Task: estimate the DFT-HSE06 result for RbCrP₂Se₄S₃ (C2).
Answer: calculated band gap 2.60 eV

Task: estimate the DFT-r2SCAN result for NbRhCuIn (F4̄3m).
Answer: calculated band gap 0.07 eV

Task: estimate the DFT-HSE06 result for CaB3O5(OH) (Pna21).
Answer: calculated band gap 7.55 eV

Task: estimate the DFT-r2SCAN result for Ca₂Rh₃PtSn₄ (P4̄m2).
Answer: calculated band gap 0.00 eV

Q: What does DFT-HSE06 give for NdTbH₂I₄ (P6̄m2) (remark: 4f levels left out)?
A: The calculated band gap is 3.56 eV.

Task: estimate the DFT-HSE06 result for CdHf₂TeO₈ (Cmmm).
Answer: calculated band gap 3.79 eV

Task: estimate the DFT-HSE06 result for La2W2N5H (Amm2).
Answer: calculated band gap 0.00 eV

Task: estimate the DFT-HSE06 result for Yb₂CoOsO₆ (P1̄).
Answer: calculated band gap 0.82 eV